{"formula": "Mo(PF3)6* → Mo(PF3)5* + PF3* on Mo(110) precovered with 3.4 I atoms/nm²", "case": "1.75 nm² surface supercell", "xc": "RPBE//rev-vdW-DF2", "remark": "the barrier may be too high, as the path starts above the reactants' lowest state; only an estimate, as no saddle converged; it binds differently on the clean surface; the clean surface's cell may differ in width; the clean surface's value is doubtful", "transition-state destabilisation relative to the clean surface, both energies referenced to the gas (positive = less stable) [eV]": -0.50}
{"formula": "O-vacancy defect close to the Al2O3-on-InAs(001) interface (InAs termination: In)", "case": "0.4 Å into the amorphous Al2O3 from interface 1, the upper cation-terminated (001) face of InAs against Al2O3", "xc": "r2SCAN meta-GGA", "remark": "one site in one model; one charge is only metastable; the same calculation in HSE06 missed its lab check", "thermodynamic charge transition level ε(+1/0) referenced to the InAs valence band maximum [eV]": 0.37}
{"formula": "the aqueous cleavage of the Sn-O bond of Sn(OH)3-OSn(OH)3 (a cluster model of SnO2) by HO2⁻ (keeping its O-O bond)", "case": "3 further explicit waters, etchant at 1 mol/L, a path on which the metal first binds the new group", "xc": "r2SCAN-D4/SMD//B3LYP-D4", "remark": "this method missed its lab check; in ωB97M-V/SMD it lies below a neighboring minimum, so is no barrier from that side; includes the metal's uptake of water; the metal may hold too few waters; forms with a further bridge, which can be much lower, were left out", "relative free energy of the second transition structure (H transfer) at 25 °C, with the sum of the isolated reactants set to zero [kJ mol⁻¹]": -165.2}
{"formula": "WO3", "sg": "P21/c", "case": "Sr on W's site, in the growth that favours it most, with chemical potentials relative to the elements of -6.95 eV for Sr and -5.96 eV for W", "xc": "r2SCAN with HSE06 band edges", "remark": "not converged with the cell's size; not checked against measurements", "formation energy at the VBM for charge state +4 [eV]": 2.86, "formation energy at the VBM for charge state +3 [eV]": 3.84, "formation energy at the VBM for charge state +2 [eV]": 4.57, "formation energy at the VBM for charge state +1 [eV]": 6.46, "formation energy at the VBM for charge state 0 [eV]": 7.31, "formation energy at the VBM for charge state -1 [eV]": 9.70}
{"formula": "c-boron nitride", "case": "C–O defect pair (C_{N}–O_{N}), charge +1, spin 1/2, about C1 symmetry, nucleus: N with 4 B at 1.54 to 1.59 Å, 2.6 Å from the atom with the most spin", "xc": "r2SCAN on HSE06 geometries", "remark": "in a test radical the isotropic part was over 25% off the all-electron value", "isotropic part of the nitrogen-14 hyperfine tensor [MHz]": 6.31, "¹⁴N dipolar HFCC A_dip (A∥ = A_iso + 2A_dip) [MHz]": 3.44}
{"formula": "amorphous In-Zn mixed oxide with a molar In-to-Zn ratio of 1:3", "case": "Zn atom (bonded to 4 O at 1.92 to 2.02 Å) (the lower in coupling of 2 such), undefected host, quenched structure no. 6", "xc": "r2SCAN with semicore states", "remark": "such values missed their lab check; a learned potential made the glass", "C_Q (e²qQ/h) of ⁶⁷Zn [MHz]": 7.5}
{"formula": "an O vacancy in amorphous In-Ga-Sn oxide (In:Ga:Sn = 1:1:1)", "case": "mean over sites, Fermi level at the conduction band minimum, against ½O2", "xc": "HSE06 hybrid DFT", "remark": "a learned potential made the glass; not checked against measurements", "defect formation energy, q = +2 [eV]": 2.32}
{"formula": "bare anatase TiO2(101)", "case": "surface Ti atom (bonded to 4 O, and to N of the adsorbate; 0.9 Å below the adsorbate-free surface's top heavy atom) beside the adsorbed product of the step Hf(NMe2)3* → Hf(NMe2)2* + NMe2* (earlier: Hf(NMe2)4 dissociates at its bond to NMe2), coverage 0.86 per nm²", "xc": "r2SCAN on r2SCAN+rVV10 geometries", "remark": "the product may have lower forms; less sure, as electrons probably drifted into a level that the hole pulls down", "Bader charge of Ti with the core hole (hole charge included) [e]": 1.98}